SiP2O6F2 (space group P-3) (-0.75% biaxial strain in the (0001) plane) was studied in HSE06+D3, where its calculated smallest direct gap equals 8.783 eV, its energy relative to the unstrained cell equals 0.679 meV/atom and its mean in-plane stress, positive in tension equals -1.028 GPa.